DFT results

We ran HISS on a V_S–NH complex near the a-HfO2/monolayer WS2 interface (1.5 Å into the monolayer WS2 from interface 1) (remark: one site in one model; one charge is only metastable; the passivant doesn't stay bonded at the defect; includes a wider rearrangement of the stack; the same calculation in HSE06 missed its lab check) and found that its ε(+2/+1) − E_VBM (monolayer WS2) is -0.33 eV.